Calculated properties

Calculations on CoNiAl2 [P4/mmm] (+1% biaxial strain in the (001) plane) with PBEsol yield a strain normal to the (001) plane of -1.334 %. Calculations on Hf4TiN5 [I4/mmm, No. 139] (biaxially strained by +0.5% in the (001) plane) with r2SCAN yield a strain normal to the (001) plane of -0.258 %.